{"compound": "Al3Ga3Ni4V2", "space_group": "I4/mmm", "method": "MACE-MPA-0 (machine-learned potential)", "V/N [Å³ per atom]": 12.8}